Computed values

Calculations on SrRhCl$_{6}$ [R$\bar{3}$m, #166] with PBEsol+DMFT yield a largest lasting moment of a d shell in the paramagnet of 0.752 μB and a largest instantaneous moment of a d shell of 1.416 μB. Calculations on Ta2W2Nb [I4mm] with PBEsol+DMFT yield a largest lasting moment of a d shell in the paramagnet of 0.024 μB, a largest instantaneous moment of a d shell of 1.717 μB and a mass enhancement of the quasiparticles of 1.020. Calculations on Ti$_{2}$PdAl$_{8}$ [P4/mmm, #123] with PBEsol+DMFT yield a largest lasting moment of a d shell in the paramagnet of 0.162 μB, a largest instantaneous moment of a d shell of 1.653 μB and a mass enhancement of the quasiparticles of 1.110. With PBEsol+DMFT, we obtain for BaRu$_{2}$SiP [I4mm, #107] a largest lasting moment of a d shell in the paramagnet of 0.066 μB, a largest instantaneous moment of a d shell of 1.416 μB and a mass enhancement of the quasiparticles of 1.093. With PBEsol+DMFT, we obtain for CaRu$_{2}$Al$_{3}$ [P4/mmm, #123] a largest lasting moment of a d shell in the paramagnet of 0.057 μB, a largest instantaneous moment of a d shell of 1.373 μB and a mass enhancement of the quasiparticles of 1.074. Calculations on AgNi [Pm$\bar{3}$m, #221] with PBEsol+DMFT yield a largest lasting moment of a d shell in the paramagnet of 0.437 μB, a largest instantaneous moment of a d shell of 1.002 μB and a mass enhancement of the quasiparticles of 3.195. Calculations on TiCrNiAl [F$\bar{4}$3m, #216] (+1.2% strain applied along the [001] axis) with PBEsol+DMFT yield a largest lasting moment of a d shell in the paramagnet of 2.269 μB and a largest instantaneous moment of a d shell of 2.825 μB. With PBEsol+DMFT, we obtain for RuTiAl [I4mm] a largest lasting moment of a d shell in the paramagnet of 0.312 μB, a largest instantaneous moment of a d shell of 1.612 μB and a mass enhancement of the quasiparticles of 1.235. Calculations on CaLaNi2Si4 [Amm2] with PBEsol+DMFT yield a largest lasting moment of a d shell in the paramagnet of 0.054 μB, a largest instantaneous moment of a d shell of 0.986 μB and a mass enhancement of the quasiparticles of 1.075. Calculations on RbTcF$_{6}$ [Fm$\bar{3}$m, #225] with PBEsol+DMFT yield a largest lasting moment of a d shell in the paramagnet of 1.864 μB and a largest instantaneous moment of a d shell of 2.195 μB. With PBEsol+DMFT, we obtain for TiGaB [P$\bar{6}$m2, #187] a largest lasting moment of a d shell in the paramagnet of 0.000 μB, a largest instantaneous moment of a d shell of 1.607 μB and a mass enhancement of the quasiparticles of 1.131. With PBEsol+DMFT, we obtain for PtNi$_{5}$ [P$\bar{6}$m2, #187] (+0.75% equibiaxial strain in (0001)) a largest lasting moment of a d shell in the paramagnet of 0.436 μB, a largest instantaneous moment of a d shell of 1.051 μB and a mass enhancement of the quasiparticles of 2.467. With PBEsol+DMFT, we obtain for TaNbSi3C5 [P3m1] (at 3 GPa) a largest lasting moment of a d shell in the paramagnet of 0.093 μB, a largest instantaneous moment of a d shell of 1.626 μB and a mass enhancement of the quasiparticles of 1.025. With PBEsol+DMFT, we obtain for Ru3CoNi2 [Pmmm] a largest lasting moment of a d shell in the paramagnet of 0.529 μB, a largest instantaneous moment of a d shell of 1.577 μB and a mass enhancement of the quasiparticles of 1.515. Calculations on W$_{2}$MoGeC$_{4}$ [P3m1, #156] with PBEsol+DMFT yield a largest lasting moment of a d shell in the paramagnet of 0.197 μB, a largest instantaneous moment of a d shell of 1.763 μB and a mass enhancement of the quasiparticles of 1.071. Calculations on 1T-VS$_{2}$ [P$\bar{3}$m1, #164] (+2.4% strain applied along the [11$\bar{2}$0] axis) with PBEsol+DMFT yield a largest lasting moment of a d shell in the paramagnet of 0.497 μB, a largest instantaneous moment of a d shell of 1.843 μB and a mass enhancement of the quasiparticles of 1.472.